## Ac₃O₄Br (space group Cmcm, no. 63)
DFT-HSE06 results
computed minimum direct energy gap: 4.27 eV
computed E_gap with SO coupling: 4.14 eV
computed lowest direct bandgap including spin-orbit interaction: 4.14 eV

## BaBeUS4 (space group P21/m)
DFT-HSE06 results
computed minimum direct energy gap: 1.94 eV

## Na₃RhO₄ (space group P2/c, no. 13)
DFT-HSE06 results
computed minimum direct energy gap: 0.92 eV

## SrZnAs₂O₇ (space group P2₁/c, no. 14)
DFT-HSE06 results
computed minimum direct energy gap: 5.11 eV
computed E_gap with SO coupling: 5.11 eV